When the Ti-W-Co-Al compound Ti<sub>2</sub>W<sub>2</sub>CoAl<sub>7</sub> (space group Imm2) is calculated with r²SCAN, the heat of formation is -0.21 eV atom⁻¹.